First-principles data

Crystal & Case & Method & Shortest intermolecular d(Co···O) [Å] \\
\hline
Co₃(CO)₉Se in the solid state & molecular solid, P-1, 2 f.u. per primitive cell & rev-vdW-DF2 & 3.87 \\